Calculated properties

Q: What does DFT-PBEsol give for PtPdNi2 (space group C2/m) (-2% uniaxial strain along [100])?
A: The volume is 13 Å³/atom.